Simulation summary

A neutral As atom on N's site in clean GaN(000-1)-2×2 with Ga adatoms (1.05 nm² cell) was studied in HSE06-D3(BJ)//r2SCAN+rVV10 (remark: r2SCAN+rVV10 missed its lab check), where its segregation energy from the fifth atomic layer to the top atomic layer (a site that bears an adatom) (negative if favourable) equals -2.47 eV, its segregation energy from the fifth atomic layer to the top atomic layer (a threefold site) (negative if favourable) equals -2.16 eV and its segregation energy from the fifth atomic layer to the third atomic layer (negative if favourable) equals -1.65 eV.

Within HSE06-D3(BJ)//r2SCAN+rVV10, a neutral Sb atom on N's site in clean GaN(000-1)-(2×2) with Ga adatoms (1.05 nm² cell) (remark: r2SCAN+rVV10 missed its lab check) is found to have a segregation energy from the fifth atomic layer to the top atomic layer (a site that bears an adatom) (negative if favourable) of -4.66 eV, a segregation energy from the fifth atomic layer to the top atomic layer (a threefold site) (negative if favourable) of -4.12 eV and a segregation energy from the fifth atomic layer to the third atomic layer (negative if favourable) of -2.40 eV.